Relaxed structures from a DFT study of interstitial H near the interface of amorphous La2O3 on amorphous SiO2

They can include metastable forms and reference structures, such as a clean host or a free molecule. Learned potentials proposed many of the starting structures, and made any amorphous part.

A periodic cell (HLa72O248Si70, charge -1), relaxed in HSE06:
391
Lattice="11 11 0 -11 11 0 0 0 26.0342" pbc="T T T"
Si 1.354 3.859 0.051
La -6.102 10.431 0.091
La 4.878 10.427 0.111
Si 1.339 14.884 0.078
O -5.299 8.094 0.259
O 5.65 8.091 0.27
O 0.963 8.159 0.313
O 0.98 19.185 0.346
La -9.686 11.854 0.489
La 1.308 11.867 0.47
O -3.604 10.793 0.581
O 7.395 10.774 0.616
La -2.296 2.989 0.776
O 2.705 3.313 0.839
O -1.04 11.382 0.838
O 9.96 11.395 0.839
La -2.301 14.012 0.778
O 0.098 3.234 0.852
La -0.681 6.427 0.883
O 0.089 14.24 0.872
O 2.696 14.344 0.857
La -0.689 17.477 0.934
O -7.983 10.488 1.102
O 2.991 10.494 1.102
La 2.808 6.992 1.383
La 2.797 17.994 1.425
O -4.888 14.274 1.539
O 6.077 14.281 1.547
O -2.212 4.912 2.192
O -2.213 15.961 2.209
O -5.617 10.563 2.436
O 5.355 10.568 2.447
O -1.567 8.127 2.487
La -3.769 8.963 2.486
La 7.2 8.971 2.519
O 0.913 6.122 2.566
O 0.883 17.137 2.613
O -1.528 19.252 2.558
La -4.538 5.326 2.79
O -2.402 13.049 2.838
O 8.566 13.009 2.83
La -4.537 16.301 2.808
O 4.097 5.665 2.895
O -9.755 11.856 2.945
O 1.259 11.915 2.93
O 4.089 16.682 2.94
La 2.713 3.781 3.333
O 2.868 8.292 3.336
La 10.015 10.996 3.292
La -0.952 11.053 3.303
O -8.198 8.29 3.385
La -4.654 12.529 3.41
La 6.314 12.548 3.396
La 2.693 14.801 3.366
La -7.857 10.611 3.475
La 3.088 10.604 3.488
O 6.357 7.448 4.04
O -4.642 7.477 4.033
O -6.942 13.137 4.019
O 4.056 13.21 4.092
La -1.459 3.826 4.231
La 0.051 7.462 4.193
La -1.415 14.867 4.237
O -3.077 10.204 4.349
La 0.104 18.53 4.26
O 7.876 10.199 4.382
O -4.069 4.082 4.535
O -4.043 15.053 4.559
O 0.94 3.591 4.831
O 0.296 9.717 4.786
La 3.968 7.074 4.923
O 0.954 14.627 4.905
O 0.253 20.773 4.919
O -0.963 1.583 5.037
La -7.017 7.106 4.964
O -0.932 12.614 5.063
O 3.547 4.819 5.53
O -1.088 5.758 5.576
O 3.518 15.879 5.601
O -1.034 16.765 5.639
O -4.659 12.432 5.717
O 6.358 12.481 5.692
La 1.162 1.452 5.758
La 1.177 12.503 5.867
O 1.745 7.252 5.985
O -8.054 10.69 5.97
O 2.889 10.737 5.98
La -3.647 8.534 6.087
La 7.293 8.513 6.108
O 1.755 18.323 6.078
La -5.675 14.457 6.188
La 5.303 14.463 6.166
La 8.403 11.932 6.488
La -2.565 11.984 6.525
La 1.413 5.032 6.722
La 1.399 16.104 6.78
O -5.802 8.175 6.851
O 5.137 8.154 6.853
La 1.246 9.336 6.947
La 1.29 20.409 7.055
O -2.313 3.056 7.538
O -3.683 10.277 7.64
O 7.249 10.26 7.638
O -0.469 10.982 7.646
O -2.299 14.078 7.607
O 1.404 2.688 7.695
La -2.244 5.564 7.727
La -6.191 10.526 7.7
O 10.531 11.067 7.725
O -2.201 7.881 7.787
La 4.747 10.484 7.777
O 1.409 13.766 7.792
La -2.251 16.58 7.767
O -2.257 18.874 7.795
O -4.768 4.943 8.022
O -4.755 15.911 8.015
O -6.009 12.998 8.264
O 4.95 13.021 8.255
O -0.133 5.161 8.515
O 2.703 9.718 8.586
O -0.133 16.246 8.622
O 2.876 5.239 8.689
O -8.236 9.941 8.658
O 2.88 16.417 8.824
La 4.705 6.737 9.009
La -6.191 6.791 9.046
La -0.52 2.749 9.169
La -1.728 9.745 9.16
La 9.246 9.744 9.157
La 6.967 13.958 9.219
La -7.907 13.878 9.331
La -0.496 13.907 9.298
La -4.04 13.958 9.271
La 3.135 13.958 9.387
O -5.862 9.148 9.793
O 5.048 9.178 9.836
O 8.729 12.346 10.011
O -2.171 12.373 10.042
O -2.437 4.54 10.057
O -2.476 15.524 10.149
La 1.05 5.981 10.375
La 1.153 17.124 10.43
O 0.085 19.536 10.443
O 0.041 8.553 10.484
O 1.079 3.628 10.681
O 1.168 14.697 10.747
O 3.014 7.089 10.806
La 2.697 9.611 10.813
La -8.163 9.839 10.877
O -8.404 12.196 10.908
O 2.7 12.2 10.902
O 6.021 6.548 11.039
O -4.901 6.596 11.075
O 3.16 18.301 11.102
O -2.56 9.832 11.432
O 8.488 9.772 11.373
O -6.892 14.783 11.437
O 6.549 13.758 11.545
O -4.505 13.458 11.582
O 4.096 14.893 11.562
La 6.298 8.847 11.692
La -4.666 8.852 11.673
La -3.029 5.288 12.065
La -3.112 16.355 12.123
La 8.275 12.066 12.207
La -2.509 12.161 12.218
O -6.179 10.547 12.436
Si -5.696 14.208 12.377
Si 5.354 14.35 12.438
La 1.966 2.611 12.545
H 4.081 8.681 12.462
O 5.914 11.059 12.526
O -0.36 6.257 12.618
La -0.784 8.725 12.638
La 2.047 13.559 12.552
O -0.229 17.315 12.606
La -0.732 19.769 12.601
La 4.17 6.235 12.688
O -0.059 12.567 12.836
La 4.174 17.181 12.809
O 0.035 1.497 13.004
O 1.452 9.646 12.967
O -9.458 9.683 13.055
O -2.212 3.342 13.227
O 1.925 5.079 13.173
O -5.128 15.494 13.156
O -2.24 14.407 13.252
O 5.919 15.618 13.251
O 1.975 16.031 13.277
O -2.859 7.545 13.351
O -6.444 13.104 13.362
O 4.679 13.225 13.443
O -2.721 18.557 13.376
Si -6.309 11.504 13.702
Si 5.035 11.647 13.717
Si 0.555 5.643 13.808
Si 0.597 16.653 13.831
O 5.8 7.493 13.887
O -5.354 7.753 13.891
O 9.458 10.738 13.937
O -1.338 10.705 13.997
O 3.557 11.012 13.969
Si 2.164 10.217 14.273
Si -0.294 11.878 14.296
Si -0.442 0.815 14.388
Si -8.994 10.213 14.491
O -7.722 11.237 14.461
O -0.269 4.507 14.641
Si 7.21 7.718 14.592
Si -3.899 7.75 14.583
O -4.966 11.364 14.638
O -0.302 15.571 14.649
Si -1.568 3.502 14.683
Si -1.557 14.534 14.694
O 0.95 6.869 14.878
O 1.155 11.365 14.913
O 0.965 17.849 14.932
O 5.995 11.579 15.025
O 7.286 9.213 15.248
O -10.196 11.08 15.183
O -0.972 13.09 15.203
O -1.083 2.059 15.278
O 2.497 8.978 15.279
O -3.635 9.188 15.324
O 3.512 6.421 15.402
O -8.503 8.93 15.374
O 3.533 17.399 15.455
O -2.72 4.154 15.654
O -3.627 6.64 15.746
Si 2.224 7.444 15.694
O -2.706 15.112 15.716
O -3.438 17.66 15.789
Si 2.225 18.398 15.765
Si -4.311 10.533 15.875
Si 6.708 10.506 15.998
O 5.652 15.781 16.229
O -5.31 15.883 16.19
Si -3.75 5.165 16.374
Si -3.701 16.196 16.397
Si 4.255 5.502 16.573
Si 4.243 16.447 16.62
O -3.208 11.436 16.65
O 7.895 11.261 16.797
O -5.512 10.195 16.905
O 3.164 4.36 16.96
O 5.531 10.059 17.01
O 3.123 15.331 16.977
O 2.086 7.462 17.313
O 2.085 18.373 17.38
O 1.023 2.889 17.719
O 0.996 13.889 17.734
O 4.462 6.501 17.831
O 4.474 17.432 17.883
O -3.36 5.143 17.966
Si -2.703 12.163 17.996
O -3.366 16.175 17.997
O -1.035 1.313 18.146
Si 8.361 12.117 18.07
O -1.094 12.347 18.07
Si 2.434 3.543 18.151
O -3.413 13.602 18.193
O 7.643 13.566 18.156
Si 2.398 14.543 18.186
Si 3.298 7.481 18.402
Si 3.328 18.45 18.428
Si -5.788 9.874 18.454
O -7.074 8.924 18.567
Si 5.208 9.848 18.558
O -7.539 13.373 18.571
O 3.426 13.382 18.624
O 3.895 8.937 18.671
Si -0.228 13.543 18.74
Si -0.184 2.55 18.753
O -1.184 3.823 18.897
Si -2.807 3.918 18.87
O -1.208 14.825 18.91
Si -2.828 14.944 18.896
O -4.464 9.152 19.088
O 6.524 9.156 19.233
O -6.123 11.245 19.248
O -3.108 11.335 19.308
O 4.869 11.257 19.28
O 2.006 4.492 19.401
O 7.917 11.369 19.419
O 1.977 15.528 19.412
O 2.787 6.921 19.799
Si -7.194 12.329 19.751
Si 3.786 12.326 19.789
O 2.84 17.947 19.854
Si -3.371 9.928 20.007
Si 7.64 9.954 20.097
O 0.42 2.18 20.219
O -1.93 9.217 20.238
O -8.526 11.557 20.242
O 0.371 13.148 20.201
O 9.068 9.215 20.294
O 2.454 11.551 20.275
O -3.317 4.009 20.403
O -3.325 15.057 20.426
Si 2.508 5.524 20.534
Si 2.508 16.538 20.553
O -6.577 13.213 20.962
O 4.409 13.197 21.003
O 3.862 4.862 21.107
Si -9.847 12.009 21.076
Si 1.123 12.011 21.087
O 3.853 15.848 21.106
O 0.34 8.199 21.2
O 0.082 10.793 21.182
O 0.338 19.205 21.241
O 0.101 21.8 21.167
Si -0.721 9.408 21.324
O -4.127 10.193 21.4
Si -0.71 20.425 21.358
O 6.909 10.262 21.49
O 1.486 5.921 21.737
O 1.491 16.931 21.759
Si -6.583 14.555 21.857
Si 4.411 14.554 21.871
Si -3.525 3.797 21.985
Si -3.521 14.818 22.004
Si 1.349 7.476 22.245
O 2.874 8.078 22.225
O 2.869 19.094 22.247
O 5.899 14.884 22.344
Si 1.351 18.481 22.278
O -5.1 14.878 22.356
O -9.311 12.52 22.514
O 1.646 12.568 22.515
O 7.989 13.34 22.513
O -2.979 13.363 22.501
O -2.824 4.984 22.806
O -1.435 9.406 22.758
O -2.827 15.997 22.837
O -1.416 20.453 22.799
Si -4.678 10.097 22.881
Si 6.312 10.114 22.943
O -6.229 9.686 23.045
O 4.764 9.682 23.053
O -7.469 14.316 23.189
O 3.525 14.336 23.207
Si -7.117 8.385 23.449
Si 3.876 8.374 23.439
O -4.606 11.541 23.601
O 0.842 7.772 23.743
O -3.822 9.012 23.709
O 6.343 11.55 23.684
O -6.102 7.197 23.821
O 4.902 7.197 23.812
O 7.183 9.031 23.759
Si -8.508 13.17 23.769
Si 2.463 13.203 23.775
O 0.856 18.768 23.782
Si -2.243 8.697 23.934
Si -3.44 12.653 23.897
Si 7.533 12.656 23.924
O -2.001 7.122 23.999
O -1.986 18.143 23.979
Si -2.232 19.717 23.955
Si -2.692 5.67 24.265
Si -2.676 16.701 24.284
O -2.2 11.866 24.599
O 8.769 11.856 24.618
O 1.383 2.96 24.664
O 1.368 14.007 24.675
O -7.934 8.714 24.821
O 3.048 8.7 24.804
O -10.033 10.338 24.771
O 0.952 10.333 24.761
O -7.597 12.324 24.794
O 3.356 12.338 24.798
Si 1.345 8.823 24.945
O -4.022 13.713 24.928
O 6.972 13.735 24.945
O -4.135 5.968 24.972
O -4.114 17.01 24.994
Si 1.363 19.831 24.969
O -1.801 4.896 25.313
Si -5.48 6.828 25.3
Si 5.513 6.829 25.296
O -1.789 15.937 25.342
O -1.828 9.306 25.364
O 9.182 9.299 25.397
La -6.147 14.471 25.744
La 4.838 14.49 25.75
O 1.364 5.432 25.921
Si -2.172 10.819 25.891
Si 8.821 10.813 25.915
O 4.547 5.747 25.99
O 1.339 16.46 25.97
O 4.547 16.77 26.024
